Computed values

| Formula | Symmetry | System | Theory | Distance from the Cd atom to its nearest neighbour, Se (charge -1) [Å] | Displacement of the Cd atom from the lattice site (charge -1) [Å] |
|---|---|---|---|---|---|
| As2Se3 | No. 12 | point defect Cd_As, Wyckoff letter i, multiplicity 4, bonded to 6 Se, mean bond length 2.68 Å | DFT-HSE06 | 2.74 | 0.09 |